First-principles data

compound	symmetry	method	result
rhombohedral ordered Cd0.8Zn0.2Se	R3m	DFT-HSE06	calculated band gap 1.5 eV
tetragonal Mg4Ga2N	I41/amd	DFT-r2SCAN	enthalpy of formation -0.4 eV per atom
hexagonal CsDyS2	P63/mmc	r2SCAN+rVV10	average volume per atom 28 A^3/atom
monoclinic Mn2VO5	C2/c	DFT-r2SCAN	enthalpy of formation -2.3 eV per atom
orthorhombic HgO2	Pbca	DFT-HSE06	calculated direct gap Eg^dir 2.60 eV; mass density 8.09 g cm⁻³; energy relative to competing phases 312 meV/atom
La2LuSe3	P-3m1	r2SCAN, intrinsic part, bands filled at 300 K	r²SCAN intrinsic SHC for a spin current polarized along its flow direction 26 ħ/e S/cm; σSH (r2SCAN) -43 ħ/e S/cm
orthorhombic Hf3B4	Immm	DFT-r2SCAN	spectral bandwidth of optical hyperbolicity 0.00 eV; metric chroma (C*) 2; color coordinate L* 70; a* (CIE 1976 L*a*b*) 2; CIE b* 0.0; minimum plasma frequency over polarization directions 3.38 eV
CoIn	P6/mmm	DFT-PBEsol	calculated band gap 0.0 eV